Computed values

We ran PBEsol ΔSCF on r2SCAN+rVV10 geometries on a surface Cu atom (bonded to 9 Cu, and to C of the adsorbate; 0.1 Å above the adsorbate-free surface's top heavy atom) beside intact adsorbed hexafluoroacetylacetone (enol) on bare Cu(111) (coverage 1.14 per nm²) (remark: its lab check passed, but had no case like this) and found that its BE(Cu 2p3/2) relative to the Fermi edge with single-line experimental calibration is 932.85 eV and its E_B(Cu 2p3/2) − E_B(substrate Cu 2p3/2) is 0.04 eV.